{"formula": "SiHI2 adsorbed on Si-terminated NiSi2(111) precovered with 15.6 Ni per nm²", "case": "1.15 nm² cell", "xc": "rev-vdW-DF2", "shortest bond from adsorbate I to surface Ni [Å]": 2.56, "shortest bond from adsorbate Si to surface Ni [Å]": 2.32, "shortest bond from adsorbate H to surface Ni [Å]": 1.65, "longest I-Si bond length within the adsorbate [Å]": 2.67, "Si-H bond length within the adsorbate [Å]": 1.64}